{"formula": "Cs2USbS6", "sg": "R-3m", "xc": "r²SCAN+rVV10", "energy above hull [meV/atom]": 57, "cohesive energy [eV/atom]": 4.02, "density [g/cm³]": 4.69, "formation energy with spin-orbit coupling [eV/atom]": -1.148}